compound	symmetry	method	shear modulus [GPa]	Young's modulus [GPa]
intermetallic SmCu4Ag	F-43m, cubic	DFT (r2SCAN)	39	106